First-principles data

[optB86b-vdW on r²SCAN geometries] IrSi (space group Pnma), dissolved Pt, rich limits set by the pure elements or spontaneous vacancies, ignoring other compounds (remark: the same calculation in r2SCAN missed its lab check; this route is in doubt): activation energy for Ir-vacancy-mediated diffusion at equilibrium under Ir-rich conditions, referenced to the most stable site = 4.42 eV, equilibrium activation energy Q for diffusion via Si vacancies in the Ir-rich limit, measured from its lowest-energy site = 4.32 eV, equilibrium activation energy Q for diffusion via Ir vacancies in the Si-rich limit, measured from its lowest-energy site = 3.12 eV, activation energy for Si-vacancy-mediated diffusion at equilibrium under Si-rich conditions, referenced to the most stable site = 8.21 eV